Computed values

Compound; Space group; Method; Result
Na₂HgS₂; No. 61; HSE06; "computed least direct gap 3.31 eV; computed band gap with spin-orbit coupling 3.29 eV"
cubic perovskite lead(II) titanate; -; HSE06; "computed least direct gap 2.73 eV; computed band gap with spin-orbit coupling 2.68 eV"
ScGaO₃; No. 185; HSE06; "computed least direct gap 5.07 eV; density 4.98 g/cm³; energy above competing phases 3 meV/atom"
BaZnTe₂O₇; No. 40; r²SCAN; computed least direct gap 2.47 eV
Bi₂CdMnO₆; No. 15; r2SCAN+U; computed least direct gap 1.39 eV
CsTlO₂; No. 194; HSE06; computed least direct gap 2.24 eV
LaBi₇Ti₆O₂₄; No. 1; HSE06; "computed least direct gap 4.13 eV; density 7.68 g/cm³; energy above competing phases 1 meV/atom"
CrGeO₄; No. 109; HSE06; computed least direct gap 1.11 eV
Ba₂ZnSi₂O₇; No. 15; HSE06; computed least direct gap 6.07 eV
Zn2As2O7; C2/c; HSE06; "computed least direct gap 4.18 eV; computed band gap with spin-orbit coupling 4.18 eV"
CuZn₂AlS₄; No. 82; HSE06; "computed least direct gap 2.98 eV; density 3.76 g/cm³; energy above competing phases 4 meV/atom"
ZnAl2Te4; I-4; HSE06; computed least direct gap 2.57 eV